1. penetration of atomic nitrogen into the aluminum-terminated (110) surface of Al3Ti, 10.0 at./nm² of adsorbed N (7 per simulation cell), surface-to-subsurface migration of the weakest-bound atom between its most stable sites, final depth up to 2.15 Å, others as surface spectators: rev-vdW-DF2 (remark: not checked against measurements; the layer reconstructs the surface, and other reconstructions may be lower; metastable, as a structure with a displaced host atom lies over 1 eV lower; the highest saddle may be that of a move along the surface; the saddle leads to a state with a displaced host atom; not the effective barrier, as the route passes a lower minimum that would trap the atom) transition-state energy relative to the initial state, excluding zero-point energy 0.35 eV